At the r²SCAN level, orthorhombic ScVSi (Pnma) shows a shortest V–Si distance of 2.54 angstrom and a shortest Sc–Si distance of 2.78 angstrom.
At the r²SCAN+rVV10 level, monoclinic Eu2GaI (P21/m) shows a nearest-neighbour spacing d(Ga–Ga) of 2.67 angstrom, a shortest Eu–Ga distance of 3.10 angstrom and a shortest Eu–I distance of 3.34 angstrom.
According to r²SCAN, rhombohedral MoB3 (R-3m) has a nearest-neighbour spacing d(B–B) of 1.72 angstrom and a shortest Mo–B distance of 2.33 angstrom.
At the r²SCAN+rVV10 level, monoclinic K3PuSb2Te6 (C2/m) shows a shortest Sb–Te distance of 3.09 angstrom, a shortest Pu–Te distance of 3.15 angstrom and a shortest K–Te distance of 3.46 angstrom.
According to r²SCAN+rVV10, orthorhombic K4Nb2OS10 (Pca21) has a shortest Nb–O distance of 1.76 angstrom, a nearest-neighbour spacing d(S–S) of 2.07 angstrom, a shortest Nb–S distance of 2.26 angstrom, a shortest K–O distance of 2.62 angstrom and a shortest K–S distance of 3.04 angstrom.
At the r²SCAN+rVV10 level, trigonal Na2SnGeP2 (P3m1) shows a shortest Ge–P distance of 2.46 angstrom, a shortest Sn–P distance of 2.56 angstrom and a shortest Na–P distance of 2.93 angstrom.
At the r²SCAN+rVV10 level, monoclinic TlHgInF2 (P21/m) shows a shortest In–F distance of 2.23 angstrom, a shortest Tl–F distance of 2.59 angstrom and a shortest Hg–In distance of 3.17 angstrom.
At the r²SCAN level, monoclinic La2Mg3Co2Al (Cm) shows a shortest La–Co distance of 2.24 angstrom, a shortest Co–Al distance of 2.61 angstrom and a shortest Mg–Co distance of 2.61 angstrom.
At the r²SCAN level, monoclinic Y2NiGa (P21/m) shows a shortest Ni–Ga distance of 2.63 angstrom and a shortest Y–Ni distance of 2.78 angstrom.
At the r²SCAN level, tetragonal La2Ir4Ga3Sn (P-4m2) shows a shortest Ir–Ga distance of 2.49 angstrom, a shortest Ir–Sn distance of 2.61 angstrom and a shortest La–Ir distance of 3.25 angstrom.
At the r²SCAN level, cubic Cs2TlInF6 (Fm-3m) shows a shortest In–F distance of 2.08 angstrom, a shortest Tl–F distance of 2.65 angstrom and a shortest Cs–F distance of 3.36 angstrom.
According to r²SCAN, orthorhombic HgSO4 (Pmn21) has a shortest S–O distance of 1.48 angstrom and a shortest Hg–O distance of 2.25 angstrom.